r2SCAN with HSE06 band edges predicts that a chlorine-site vacancy (V_Cl) in tetragonal NdOCl [#129] (remark: further charges may be stable) has an emission FWHM at 300 K for hole capture in charge state 0 of 0.51 eV.